First-principles data

- tetragonal MgNi2RhC (P4/mmm, No. 123): DFT (r2SCAN) mean net atomic charge of Mg from Bader analysis 1.61 e, mean net atomic charge of Ni from Bader analysis -0.02 e, mean net atomic charge of Rh from Bader analysis -0.56 e, mean net atomic charge of C from Bader analysis -1.00 e